| Crystal | Symmetry | Case | Theory | Remark | Result |
|---|---|---|---|---|---|
| hexagonal ZrO | - | - | HSE03 | - | lowest optical phonon at the zone centre (negative if imaginary) 194.4 cm⁻¹ |
| ordered ZnS0.2Te0.8 | R3m | +1.12% shear deformation between [11-20] and [0001] | r2SCAN | without LO-TO splitting | highest zone-center phonon 306 cm⁻¹ |
| In4Al2NSb5 | Pm | - | PBEsol | - | density of states within about 0.4 eV of the Fermi level 0.175 states/eV per atom |
| nickel zirconium oxide NiZrO3 | R-3 | (10-10)-plane biaxial strain: +1.5% | r2SCAN+rVV10 | - | magnetic moment 0.40 μB per atom |
| intermetallic CdNbNi2 | P4/mmm | - | HSE06 | - | theoretical band gap 0.00 eV |
| Hg2Ge2P3Sb | C2 | - | PET-OMat-S+D3(BJ) (machine-learned potential) | - | lowest optical phonon at the zone centre (negative if imaginary) 32.18 cm⁻¹ |
| Al3GaP3Sb | Amm2 | - | r2SCAN | - | theoretical band gap 0.73 eV |
| PdCu2 | C2/m | +1.2% uniaxial strain along [100] | MACE-MPA-0 (machine-learned potential) | - | volume 13.3 Å³ per atom |
| Sn2Ta2S7Se | P3m1 | [11-20] axis strained uniaxially by +1.5% | HSE06+D3(BJ) | - | theoretical band gap 0.00 eV |
| intermetallic MoIr2Zn | P4/mmm | - | HSE06 | - | lowest optical phonon at the zone centre (negative if imaginary) 109.9 cm⁻¹ |
| ordered AlP0.25As0.75 | Pmm2 | - | PBEsol | - | static dielectric constant 11.3 |
| intermetallic WMoSn | I4/mmm | (001)-plane biaxial strain: +0.5% | HSE12s | - | density of states within about 0.2 eV of the Fermi level 0.232 states/eV per atom; energy relative to the unstrained cell 1.093 meV/atom; mean in-plane stress, positive in tension 1.952 GPa |
| Zn2C | P63/mmc | on the lattice of Al2C | PBEsol | without LO-TO splitting | highest zone-center phonon 485 cm⁻¹ |
| Sr2Ru4Ge2AsP | Amm2 | - | HSE06 | - | bulk modulus 87 GPa |
| HfZrCN | Pmm2 | - | r2SCAN+D3(BJ)-ATM+SOC | - | formation energy -1.42 eV per atom |
| YRu2P2 | I4/mmm | +1.12% shear strain between [100] and [001] | PBEsol | without LO-TO splitting | highest zone-center phonon 437 cm⁻¹ |